Computed values

C7H12NO5P in P-1 by r²SCAN+rVV10 → mean Bader basin volume (C) 10.4 Å³, mean Bader basin volume (H) 4.5 Å³, mean Bader basin volume (P) 2.9 Å³, mean Bader basin volume (O) 16.3 Å³, mean Bader basin volume (N) 12.8 Å³
hexagonal MnInO$_3$ (indium manganite) in P6$_3$/mmc, #194 by r²SCAN+U → elastic constant (C11) 260 GPa, elastic constant (C12) 169 GPa, elastic constant (C13) 135 GPa, elastic constant (C33) 301 GPa, elastic constant (C44) 99.6 GPa
tetragonal Sr$_2$Pt$_3$Ga$_4$Ge in P$\bar{4}$m2, #115 by r²SCAN → electrons per atom (filled shells, Pt 5d) 9.1, band centre from the Fermi level (filled shells, Pt 5d) -3.43 eV, electrons per atom (filled shells, Ga 4s) 1.3, band centre from the Fermi level (filled shells, Ga 4s) -6.57 eV, electrons per atom (filled shells, Ga 4p) 2.2, band centre from the Fermi level (filled shells, Ga 4p) -3.38 eV
tetragonal Mg$_4$Cu$_3$Au in P4/mmm, #123 by r²SCAN → absorption of a small sphere in water (400 to 700 nm) 11 μm²/μm³, absorption of a small sphere in water (700 to 1350 nm) 2.4 μm²/μm³